DFT results

## WMo [Pmm2], +2.4% uniaxial strain along [010], other dimensions held
EAM (force field) results
strain energy Es: 13.10 meV/atom
σ (uniaxial, tension positive): 10.86 GPa

## cubic BaZrO3 [#221], ε_biax = +1.5% in the (001) plane
LDA results
strain energy Es: 7.211 meV/atom
mean in-plane normal stress in the tension-positive convention: 5.418 GPa